First-principles data

formula, symmetry, method, result
Mg-Rh-Zn compound Mg3RhZn, Pmmn, r²SCAN, mean atoms-in-molecules (AIM) charge on Mg 1.48 e; mean atoms-in-molecules (AIM) charge on Rh -2.93 e; mean atoms-in-molecules (AIM) charge on Zn -1.52 e
Sr5Ge2Te2, Cmce, r²SCAN+rVV10, stiffness matrix element C44 28.4 GPa; stiffness matrix element C55 26.5 GPa; stiffness matrix element C66 18.3 GPa
C22H10F8, P2_1/c, r²SCAN+rVV10, NN C–H separation 1.08 Å; NN C–F separation 1.33 Å; nearest-neighbour spacing d(C–C) 1.37 Å
SbO5P, C2/c, r²SCAN, hydrostatic bulk modulus 97.7 GPa